DFT results

Task: estimate the HSE06 hybrid DFT result for Ti at an interstitial site in m-HfO2 (charge +3, spin 1/2, about C1 symmetry, nucleus: Hf with 7 O at 2.02 to 2.28 Å, 3.44 Å from the atom with the most spin) (remark: hardly checked against measurements for such a metal; the isotropic part lacks core polarization).
Answer: isotropic ¹⁷⁷Hf hyperfine coupling a 6.06 MHz and axial ¹⁷⁷Hf hyperfine coupling b (A∥ = a + 2b) 0.32 MHz

Task: estimate the DFT (PBEsol) result for interstitial B in 3C-SiC (F-43m) (charge +1) (remark: from a small supercell, whose images affect the defect strongly).
Answer: on-site force constant of B (softest direction) 8.0 eV/Å², on-site force constant of B (intermediate direction) 22.5 eV/Å² and on-site force constant of B (stiffest direction) 22.5 eV/Å²

Task: estimate the r²SCAN+rVV10 result for the reaction Si-O + H2O → Si-OH + H-O of one molecule with one Si-O bond in normal-density amorphous SiO2 generated by bond switching (one site chosen for a low-lying TS, d(Si–O) = 1.63 Å, ∠Si–O–Si = 130°, 4 O on the attacked Si, 2 Si on the leaving O) (remark: this method missed its lab check on reaction energies; the glass is a bond-switching model).
Answer: reaction energy (from the free gas and the empty glass, negative if favourable) -0.47 eV

Task: estimate the ωB97X-D3(BJ) result for the transition state of the gas-phase ligand exchange Ir(EtCp)(chd) + AlCl3 → Ir(chd)Cl + Al(EtCp)Cl2 (singlet path, step 1 of 2; chd: 1,3-cyclohexadiene).
Answer: magnitude of the imaginary frequency 76 cm-1 and total Hirshfeld charge on the first reactant's atoms 0.34 e

Task: estimate the HSE06 on r²SCAN geometries result for an In atom (bonded to 4 O; 2.99 Å from the defect) at an O vacancy (charge 0; the missing O was bonded to 3 In and 1 Zn; nearest metals In at 1.8 Å, Zn at 2.4 Å, In at 2.6 Å, In at 2.7 Å and In at 3.0 Å) in amorphous indium zinc oxide with an atomic In:Zn ratio of 5:1 (remark: such values missed their lab check, which had only other elements; a learned potential made the glass; it may ionize in a larger cell).
Answer: quadrupole coupling C_Q of ¹¹⁵In 300 MHz

Q: What does ωB97M-V without VV10//ωB97X-D3(BJ) give for gaseous HOF (name: hypofluorous acid) (remark: not checked against measurements)?
A: The mean static electronic polarizability is 1.69 Å³.

Task: estimate the ωB97X-D3(BJ) result for gaseous InS⁺ (triplet, cation of: indium monosulfide).
Answer: Hirshfeld charge on the In atom 0.75 e, Hirshfeld charge on the S atom 0.25 e, Hirshfeld spin population on the In atom 0.04 and Hirshfeld spin population on the S atom 1.97

Q: What does one-shot HSE06 on r²SCAN+rVV10 orbitals and geometries give for a free-standing fluorite-type CeO2 (Fm-3m) nanosheet with (111) faces and 8 cation layers (clean surface) (remark: this method missed its lab check; the k-mesh can miss a band edge)?
A: The ionisation energy (from the bulk band edge, mean of both faces) is 7.24 eV.

Q: What does ωB97M-V//ωB97X-D3(BJ) give for the gas-phase dissociative electron attachment e⁻ + Ru(cod)(CO)2 → Ru(CO)2⁻ + cod (cod: 1,5-cyclooctadiene) (remark: not checked against measurements)?
A: The thermochemical threshold energy at 0 K is 1.47 eV.

Task: estimate the RPBE result for N at the Σ3 (111)[1-10] symmetric tilt grain boundary in fcc Cu (one solute atom per 0.66 nm²) (remark: only its sign in r2SCAN was checked against measurements).
Answer: Rice-Wang change in the work of separation per solute atom (negative if embrittling) (solute at its most stable site on either fracture surface) -0.63 eV

Q: What does B2GP-PLYP-D3(BJ)//ωB97X-D3(BJ) give for the gas-phase atomization of MoH to Mo + H (remark: not checked against measurements)?
A: The bond dissociation energy at 0 K is 2.32 eV.

Task: estimate the transition-state theory on HSE06-D3(BJ)//r²SCAN+rVV10 result for the ligand transfer F* + TiCl4 → Cl* + TiFCl3, which hands Cl to a top Al atom (originally bonded to 2 O and 2 F) on surface-fluorinated α-Al2O3(0001), 10.2 F nm⁻² (simulation cell with a 1.37 nm² cross-section parallel to the surface) (remark: r2SCAN+rVV10 missed its lab check on barriers; a higher saddle may lie on the way; a lower path may exist; the products lie above the transition state; the starting site has a lower form).
Answer: log10 of the rate constant of crossing the barrier in s⁻¹ (from the adsorbed state, 150 °C) 11.9, log10 of the rate constant of crossing the barrier in s⁻¹ (from the adsorbed state, 250 °C) 12.0 and log10 of the rate constant of crossing the barrier in s⁻¹ (from the adsorbed state, 350 °C) 12.1

Task: estimate the RPBE result for W(110)-supported Ag6 cluster (lowest-energy geometry found, no chemical reaction with the support) (remark: the same calculation in r2SCAN+rVV10 missed its lab check).
Answer: binding energy per atom against isolated adatoms (positive if bound) 0.02 eV, energy to detach one atom as an isolated adatom 0.05 eV, energy per atom relative to the bulk metal -0.32 eV, binding energy per atom against free atoms (positive if bound) 2.33 eV, energy to split into adsorbed clusters of 4 and 2 atoms 0.05 eV and energy to split into adsorbed clusters of 3 and 3 atoms 0.09 eV

Task: estimate the r2SCAN meta-GGA result for C at an interstitial site in ordered Hf0.5Zr0.5O2 (Pc) (ordered alloy, lowest-energy configuration along the migration path) (remark: a rival form or path lies close; not checked against measurements).
Answer: lowest principal value of the elastic dipole (positive if it expands the crystal) (charge +4, Fermi level at the valence band top) 7.8 eV, middle principal value of the elastic dipole (positive if it expands the crystal) (charge +4, Fermi level at the valence band top) 19.1 eV and highest principal value of the elastic dipole (positive if it expands the crystal) (charge +4, Fermi level at the valence band top) 27.4 eV

Task: estimate the PBE0-D3(BJ) result for the gas-phase reaction Zr(MeCp)(OiPr)3 → Zr(MeCp)(OH)(OiPr)2 + propene.
Answer: magnitude of the transition state's imaginary frequency 1844 cm-1, C-H distance in the transition state (breaking bond) 1.320 Å, O-C distance in the transition state (breaking bond) 2.007 Å and O-H distance in the transition state (forming bond) 1.330 Å

Q: What does optB88-vdW//r²SCAN+rVV10 give for an inhibitor layer of (dimethylamino)trimethylsilane (bound by SiMe3(NMe2) → SiC5H14N* + ½ H2) on bare Pt(111) surface (cell footprint 1.67 nm²) (remark: r2SCAN+rVV10 missed its lab check on layers' densities and losses)?
A: The reaction energy per added molecule (from 0 to 0.6 per nm²) is -1.26 eV, the reaction energy per added molecule (from 0.6 to 1.2 per nm²) is -1.11 eV, the reaction energy per added molecule (from 1.2 to 1.8 per nm²) is -1.02 eV and the reaction energy per added molecule (from 1.8 to 2.4 per nm²) is -0.03 eV.

Q: What does ωB97M-V/C-PCM//B3LYP-D4 with no outer waters and a literature proton hydration energy give for the aqueous protolytic equilibrium [Rh(OH)(H2O)5]²⁺ ⇄ [Rh(OH)2(H2O)4]⁺ + H⁺ (remark: the same calculation in ωB97M-V/SMD missed its lab check)?
A: The pKa at 25 °C is -4.8.

Q: What does r²SCAN ΔSCF give for an In atom (with a share of the trapped electrons; neighbours O at 2.16, 2.19, 2.22 and 2.28 Å; nearest metal Zn at 2.77 Å; 1.89 Å from the defect) at an O vacancy (charge 0; the missing O was bonded to 2 In and 2 Zn; nearest metals Zn at 1.5 Å, In at 1.9 Å, In at 2.4 Å, Zn at 2.6 Å and Zn at 3.0 Å) in amorphous indium zinc oxide with an atomic In:Zn ratio of 1:3 (remark: not checked against measurements; a learned potential made the glass; it may ionize in a larger cell; includes a lasting rearrangement of the glass)?
A: The core-level In 3d binding-energy shift (relative to its element's mean in the defect-free film) is -0.51 eV.

Q: What does DLPNO-CCSD(T)/CBS//B3LYP-D4 plus ωB97M-V/SMD solvation give for the formation of P(O)(OH)2(OBF(OH)) and Si(OH)4 from H3PO4 and Si(OH)3(OBF(OH)) in water (1 molar in pure water, molecules treated as undissociated, explicit solvent omitted) (remark: checked against only a few measurements)?
A: The Gibbs energy of reaction at 25 °C is 7.9 kJ/mol.

Task: estimate the LAK on r²SCAN geometries result for an O atom (bonded to 3 Ga; 3.86 Å from the defect) at interstitial H (charge +1; as a hydroxyl; nearest metals In at 2.6 Å, Ga at 2.6 Å, In at 3.0 Å, Ga at 3.0 Å and Zn at 3.5 Å) in low-density a-InGaZnO4 model with ρ = 5.53 g·cm⁻³ (remark: such values missed their lab check; a learned potential made the glass; includes a lasting rearrangement of the glass).
Answer: quadrupole coupling C_Q of ¹⁷O 4.45 MHz

Task: estimate the r²SCAN+rVV10//rev-vdW-DF2 result for the C(CCH3)CCHCHCH ring adsorbed on Ni/Si-terminated NiSi(111) (remark: the same calculation in rev-vdW-DF2 missed its lab check).
Answer: formation energy (against CH4(g) and H2(g)) 7.92 eV

Task: estimate the HSE06-D3(BJ)//r²SCAN+rVV10 result for RuO4 adsorbed on a full inhibitor layer of pivalic acid (bound by tBuCOOH + NH2* → C5H9O2* + NH3; 3.4 per nm²) on amorphous Si3N4 with 4.3 NH2 and 4.3 NH per nm² (1.16 nm² cell) (remark: not checked against measurements; its electronic state is in doubt; one patch of a glass that a learned potential made; the slab has a lower form).
Answer: molecular adsorption energy (negative if bound) -0.30 eV

Q: What does transition-state theory on RPBE//r²SCAN+rVV10 give for the reaction H2O(g) → OH* + H* (dissociative adsorption) at neighbouring atoms of two dimers in one row (bare Ge and bare Ge) on clean Si(001)-(2×1) surface (cell cross-section 2.36 nm² parallel to the surface) (remark: r2SCAN+rVV10 missed its lab check on barriers; a state with two lone dangling bonds may have a lower, spin-polarized form; the adsorbed state is at another site)?
A: The log10 of the rate constant of crossing the barrier in s⁻¹ (from the adsorbed state, 400 °C) is 5.5, the log10 of the rate constant of crossing the barrier in s⁻¹ (from the adsorbed state, 600 °C) is 7.1 and the log10 of the rate constant of crossing the barrier in s⁻¹ (from the adsorbed state, 800 °C) is 8.1.

Task: estimate the rev-vdW-DF2 result for CH3CH_ads → CH3C_ads + H_ads on silicon-terminated CoSi2(111) (remark: this method missed its lab check).
Answer: activation barrier from the adsorbed reactant 1.38 eV

Task: estimate the scalar-relativistic r²SCAN result for the isolated neutral Ni–Bi diatomic system (state: lowest found, ratio: interaction energy / unscreened nuclear repulsion energy) (remark: not checked against measurements).
Answer: screening function (0.8 Å apart) 0.0121 and screening function (0.9 Å apart) 0.00838

Task: estimate the optB88-vdW//r²SCAN+rVV10 result for the reaction [C4H9O3P]H* + Ru(EtCp)2 → [C4H9O3P]Ru(EtCp)* + EtCpH (Ru(EtCp)2 = bis(ethylcyclopentadienyl)ruthenium) at a full inhibitor layer of butylphosphonic acid (bound by BuPO3H2 + OH* → PC4H10O3* + H2O; 5.6 per nm²) on Cu2O(100) with a bridging OH density of 5.6 nm⁻², as a model of the native oxide on Cu (cell footprint 1.43 nm²) (remark: not checked against measurements; a surface atom is drawn up, over an unknown barrier; from a constrained structure, not a true saddle).
Answer: transition-state energy (relative to the separated reactants) 7.75 eV

Task: estimate the rev-vdW-DF2 result for one Sb atom in Ta(110) (substitutional site, top surface layer).
Answer: height of Sb above the clean surface's top atoms 0.36 Å, displacement of Sb from the lattice site 0.36 Å, distance from Sb to the nearest Ta 3.00 Å, Bader charge of Sb -0.75 e and largest displacement of a host atom 0.12 Å

Task: estimate the TASK on r²SCAN geometries result for Sr-doped ZnO (P63mc, 2.78% of Zn sites substituted, 1.2×10²¹ cm⁻³) (periodically doped with neutral impurities, r2SCAN cell parameters from before doping, excluding SOC) (remark: not checked against measurements).
Answer: band velocity relative to the undoped band's (corrected for the array's band folding, conduction band, at the level that one electron per dopant would reach) 1, spectral weight kept by the unfolded band (conduction band, at the level that one electron per dopant would reach) 94 %, share of the band on Sr (conduction band, at the level that one electron per dopant would reach) 0.4 % and share of the band on the replaced atom before doping (conduction band, at the level that one electron per dopant would reach) 1.2 %

Task: estimate the r²SCAN+rVV10 with HSE06 band edges result for Pt on Ge's site in α-GeTe (R3m) (in the growth that favours it most, with chemical potentials relative to the elements of -1.45 eV for Pt and -0.08 eV for Ge) (remark: not checked against measurements).
Answer: formation energy with Fermi level at valence band top (charge 0) 2.18 eV, formation energy with Fermi level at valence band top (charge -2) 2.31 eV and formation energy with Fermi level at valence band top (charge -4) 3.80 eV

Q: What does transition-state theory on r²SCAN+rVV10 give for MoCl5 adsorbed on a full inhibitor layer of butanethiol (bound by BuSH + OH* → C4H9S* + H2O; 2.7 per nm²) on a-TiO2 with a surface OH coverage of 4.1 per nm² (cell footprint 1.46 nm²) (remark: not checked against measurements; one patch of a glass that a learned potential made; with estimated vibrations)?
A: The Arrhenius activation energy of molecular desorption (400 °C) is 1.53 eV, the log10 of the prefactor of molecular desorption in s⁻¹ (400 °C) is 18.6, the log10 of the rate constant of molecular desorption in s⁻¹ (250 °C) is 3.8, the log10 of the rate constant of molecular desorption in s⁻¹ (400 °C) is 7.1 and the log10 of the rate constant of molecular desorption in s⁻¹ (550 °C) is 9.2.

Task: estimate the ωB97X-D3(BJ) result for gaseous WCl5(OiPr)⁺ (doublet, cation of: pentachloro(isopropoxo)tungsten) (remark: the ion is at best metastable).
Answer: shortest W-Cl distance (center to ligand) 2.207 Å, longest W-Cl distance (center to ligand) 2.451 Å, W-O distance 1.748 Å, smallest Cl-W-Cl angle 63 degrees, largest Cl-W-Cl angle 168 degrees and smallest Cl-W-O angle 94 degrees

Task: estimate the optB88-vdW//rev-vdW-DF2 result for SiBrI adsorbed on Si-terminated Mo5Si3(110) (remark: the same calculation in rev-vdW-DF2 missed its lab check).
Answer: formation energy (against HBr(g), SiH4(g), HI(g) and H2(g)) -2.92 eV